Computed values

formula & space group & functional & formation energy from the elements [eV/atom] \\
\hline
orthorhombic Cs$_{2}$KU$_{2}$Si$_{4}$O$_{14}$ & No. 65 & r2SCAN & -3.07 \\